DFT results

formula & space group & case & method & ground-state partial charge on zirconium from Bader analysis [e] & Zr Bader charge variation ΔQ with respect to the perfect lattice [e] \\
\hline
monoclinic zirconium oxide & #14 & Be$_{Zr}$ center, charge -2, atom: Zr with 7 O at 2.03 to 2.32 Å and 1 Be at 2.63 Å, 2.6 Å from the defect & r2SCAN & 2.63 & -0.03 \\